Computed values

[rev-vdW-DF2] cyclo[CH(O)CHCHCHCH]* → cyclo[CCHCH(O)CHCH]* + H* on Rh(100) (remark: this method missed its lab check): forward barrier E_a,fwd, referenced to the adsorbed reactant = 0.90 eV
[RPBE//rev-vdW-DF2] bond cleavage in HCOOH* to yield CHOH* and O* on Ir(111) with an acetylacetonate adlayer of 3.1 ligands nm⁻², 1.61 nm² cell, acac: acetylacetonate (remark: the layer rearranges into a lower form than its reference; the layer has a lower arrangement that the search missed; counts from the reactant's rearranged layer; the top may be too high, as its layer is in a higher form than the reactant's; the search may have missed a lower arrangement of the layer): forward barrier E_a,fwd, referenced to the adsorbed reactant = 3.08 eV, activation energy of the reverse reaction from the separately adsorbed products = 0.79 eV
[optB88-vdW//rev-vdW-DF2] reaction Ru(C6H6)(chd)* → Ru(C6H6)* + chd* on Ru(10-15) precovered with 5.9 CO per nm², 1.69 nm² cell, chd: 1,3-cyclohexadiene (remark: the same calculation in rev-vdW-DF2 missed its lab check on clean surfaces' barriers; an adsorbate's ring lies on the surface, and has nearly left its metal; the barrier may be too high, as the path starts above the reactants' lowest state; DFT didn't follow the whole path): forward barrier E_a,fwd, referenced to the adsorbed reactant = 1.96 eV